Calculated properties

Compound & Symmetry & Case & Functional & Remark & Result \\
\hline
As1 Sb1 & R3m & (11$\bar{2}$0) face, 8.1 Å thick & DFT-LDA & - & average nearest-neighbor distance ⟨d$_{NN}$⟩ 2.666 angstrom; vertical distance between the film's topmost and bottommost nuclei 6.159 angstrom; shortest interatomic distance 2.642 angstrom \\
NbCoCu & Imma & Mn substituting for Nb, 25% Mn & DFT (PBEsol) & - & near-Fermi-level density of states (DOS, window half-width ≈ 0.4 eV) 1.111 states/eV per atom; spin polarisation in the vicinity of the Fermi level -12.84 %; cell spin magnetic moment 4.749 μ_B; max. atomic spin moment m$_s$ 3.117 μ_B \\
Mo1 S1 Te1 & - & sheet & DFT (r2SCAN) & doubtful & CBM depth below vacuum 4.8 eV \\
Fe1 Ru1 S4 & P2/m & neutral vacant Ru site, +1.5% biaxial strain in the (010) plane of the ordered structure, 24-atom supercell & DFT (PBE) & - & cell spin magnetic moment 0.001 μ_B; max. atomic spin moment m$_s$ 0.000 μ_B \\
Br1 Cu6 F2 I3 & P31m & - & DFT (PBEsol) & - & calculated electronic band gap 0.0 eV \\
AgCuAl & Imm2 & (100) surface, 4.5 Å film & DFT (PBEsol) & - & work function φ 4.4 eV \\
Ir1 Pt1 Si2 & Pmn2$_1$ & (100) face, 7.1 Å thick & DFT (PBEsol) & - & surface formation energy 2.2 J/m2 \\
normal spinel Mg$_2$TiO$_4$ & - & Cl replacing O, x_Cl = 3.12% & DFT (r2SCAN) & - & cell spin magnetic moment 1 μ_B; max. atomic spin moment m$_s$ 0.405 μ_B \\
LiInS2 & R3m & (11-20) surface, 5.6 Å film & MACE-MPA-0 (machine-learned potential) & - & surface formation energy 0.4 J/m2 \\
S4 Se2 W3 & Cm & - & LAK & - & calculated electronic band gap 1.2 eV \\
Bi2 Nb1 Ta1 & Imm2 & (010) face, 3.9 Å thick & DFT (PBE) & - & average nearest-neighbor distance ⟨d$_{NN}$⟩ 2.814 angstrom; vertical distance between the film's topmost and bottommost nuclei 5.496 angstrom; shortest interatomic distance 2.767 angstrom \\
AlBNP & P3m1 & (11-20) surface, 6.3 Å film & MS2 & - & VBM depth below vacuum 5.5 eV \\
HfTiN2 & C2 & - & DFT (r2SCAN) & - & near-Fermi-level density of states (DOS, window half-width ≈ 0.4 eV) 0.403 states/eV per atom \\
orthorhombic PdSe$_2$ & Pbca & - & DFT-LDA & - & near-Fermi-level density of states (DOS, window half-width ≈ 0.4 eV) 0.586 states/eV per atom \\
Al3 Ga2 & C2/m & - & DFT (PBE) & doubtful & near-Fermi-level density of states (DOS, window half-width ≈ 0.4 eV) 0.361 states/eV per atom \\
GeSb2Te4 & R3m & sheet, 1 layer & PET-OMat-S (machine-learned potential) & doubtful: it includes the strain energy of another functional's geometry & ΔE$_f$ -0.1 eV/atom \\